Task: estimate the TASK result for interstitial Li near the interface of SiO2 on Si3N4 (3.2 Å into the amorphous SiO2 from interface 2, bonded to 3 O at charge +1) (remark: one site in one model; shallow levels aren't counted).
Answer: most stable charge state over the full E_F range of the a-Si3N4 bandgap 1 e